Simulation summary

DFT (PBEsol) predicts that V₃Co₂Ir (space group C2/m, monoclinic) has a formation energy of -0.28 eV/atom.

DFT (r2SCAN) gives HfCu₂Zn (space group P4/mmm, tetragonal) a resistivity times mean free path, ρλ (along c) of 5.951 10⁻¹⁶ Ω m².

WC gives Mo₂GeSi₃ (space group Amm2, orthorhombic) a formation energy of -0.46 eV/atom.

DFT (r2SCAN) predicts that Al₇P₂As₃Sb₂ (space group R3m, rhombohedral) (-1.5% equibiaxial strain in (101̄0)) has a volume of 23.5 Å³/atom.